Computed values

Task: estimate the DFT (r2SCAN) result for the (120) surface of CdInAsS [Pca21].
Answer: surface formation energy 0.45 J/m2

Task: estimate the r2SCAN+U result for Ruddlesden-Popper Sr3Cr2O7 [I4/mmm].
Answer: G 82 GPa and Young's modulus 207 GPa

Task: estimate the r2SCAN+rVV10 result for Al₂La₃Sn₂ [No. 71].
Answer: mass density 5.82 g cm⁻³, energy above the lowest-energy combination of other phases 1 meV/atom, cohesive energy 4.65 eV per atom and N(E_F) 0.40 per eV per atom

Task: estimate the r2SCAN's bands fitted to HSE06's (with spin-orbit coupling) result for Mg₃Te₄Zn [No. 215].
Answer: electronic band gap used (HSE06 hybrid functional, spin-orbit effects included) 2.47 eV

Task: estimate the DFT (r2SCAN) result for Na2UO4 [Pbam].
Answer: B_0 65 GPa

Task: estimate the DFT (r2SCAN) result for CoN₂Zr₄ [No. 63].
Answer: G 111 GPa and Young's modulus 276 GPa

Q: What does Meep, on r2SCAN give for CaNi3Al2 [P6/mmm]?
A: The WGP ER (λ = 248 nm) is 17.7 dB and the transmittance of the wire-grid polariser at a wavelength of 248 nm is 41 %.

Q: What does r2SCAN+U give for orthorhombic Cr₂Mo₃O₁₂?
A: The volume per atom is 16.1 Å^3/atom.

Q: What does Boltzmann equation in PET-OMat, on a structure that the potential relaxed and DFT didn't, with Co's mass set to 100 give for CoO₆Pt₃ [No. 65] (temperature: 300, mass of: Co, mass: 100.0) (remark: without scattering by spins)?
A: The direction-averaged lattice thermal conductivity κ_lat at 300 K from the phonon BTE with a machine learning potential and one element's atomic mass altered is 30.64 W m⁻¹ K⁻¹, the lattice thermal conductivity along the most conductive direction at 300 K from the Boltzmann transport equation (machine-learned potential, atomic mass of one element changed) is 41.49 W m⁻¹ K⁻¹, the Boltzmann-transport lattice thermal conductivity κ_l along the poorest-conducting direction at 300 K from a machine-learned force field after mass substitution on one element is 22.32 W m⁻¹ K⁻¹, the lattice thermal conductivity anisotropy ratio κ_max/κ_min at 300 K (BTE, machine-learned potential, one element's mass changed) is 1.86, the average κ_L at 300 K without isotope scattering (MLIP, BTE, one element's mass altered) is 30.88 W m⁻¹ K⁻¹ and the a-axis lattice thermal conductivity at 300 K (BTE, machine-learned potential, atomic mass of one element modified) is 28.09 W m⁻¹ K⁻¹.

Task: estimate the HSE06, without spin-orbit coupling result for CuScS2 [R-3m].
Answer: computed band gap energy E_g of the photodiode material 2.40 eV

Q: What does DFT (r2SCAN) give for GaGeO₃ [No. 9]?
A: The B_0 is 74 GPa.

Task: estimate the DFT (r2SCAN) result for Sc2TiO5 [Amm2] (remark: without LO-TO splitting).
Answer: highest optical phonon frequency at Γ 743 cm⁻¹

Task: estimate the DFT (r2SCAN) result for OZnZr₃ [No. 63].
Answer: r2SCAN plasma frequency 3.47 eV, r2SCAN square-wire resistivity ρ (w = 8 nm, T = 300 K) 34.0 uOhm cm, electrical resistivity due to phonon scattering at 77 K, calculated with Ziman's formula and the r2SCAN functional 8.40 uOhm cm, electron transport lifetime τ_tr at 300 K (Drude model, r2SCAN) 7.3 fs, temperature coefficient of the phonon-limited resistivity at 300 K 0.367 % per K and resistivity anisotropy ρ_max/ρ_min (r2SCAN) 5.59

Q: What does Meep, on r2SCAN give for Cu₄Si₂Y [No. 65]?
A: The WGP ER (λ = 365 nm) is 26.2 dB and the transmittance of the wire-grid polariser at a wavelength of 365 nm is 65 %.

Task: estimate the DFT (r2SCAN) result for Ga₃Hf₂Sc [No. 44].
Answer: net magnetic moment μ 0.00 μB per atom

Task: estimate the DFT (r2SCAN) result for CaGe₄O₉ [No. 5].
Answer: maximum directional lattice thermal conductivity at 300 K from the Boltzmann transport equation with r2SCAN 7.77 W m⁻¹ K⁻¹

Task: estimate the DFT (r2SCAN) result for a GeNa₂Se₃(111̄) slab [No. 14].
Answer: surface formation energy 0.29 J/m2

Task: estimate the hybrid DFT (HSE06) result for Cs₂F₆KMo [No. 225].
Answer: HSE06 birefringence at 193 nm 0.000 and HSE06 refractive index at 193 nm 1.64

Q: What does DFT (r2SCAN) give for ScSrTe₄Y [No. 10]?
A: The lattice thermal conductivity κ_a at 300 K from r2SCAN BTE calculations is 3.14 W m⁻¹ K⁻¹, the κ_lat,b (300 K, BTE, r2SCAN) is 3.31 W m⁻¹ K⁻¹, the phonon thermal conductivity along the c axis at 300 K from r2SCAN Boltzmann transport calculations is 1.96 W m⁻¹ K⁻¹, the mean free path above which phonons carry half of the heat at 300 K (Boltzmann transport, r²SCAN) is 21.1 nm, the κ_L (avg., isotopically pure, 300 K, r2SCAN-BTE) is 2.76 W m⁻¹ K⁻¹ and the Γ_4ph/Γ_total of heat-carrying phonons at 300 K (r2SCAN, BTE) is 6.4 %.

Q: What does linear response in r2SCAN give for Ti3C2N [Immm]?
A: The electron-phonon mass enhancement parameter λ is 0.38.

Task: estimate the DFT (r2SCAN) result for a Pt₃Se₈Ta₂(120) slab [No. 55] (remark: may be polar).
Answer: surface formation energy 0.22 J/m2

Q: What does DFT (r2SCAN) give for Hg₃Pb₄ [No. 139]?
A: The net magnetic moment μ is 0.00 μB per atom.

Task: estimate the DFT (r2SCAN) result for La₄OZn₂ [No. 139].
Answer: volume per atom 26.9 Å^3/atom

Q: What does r2SCAN+rVV10 give for a ClLiO₄(112) slab [No. 63]?
A: The surface formation energy is 0.29 J/m2.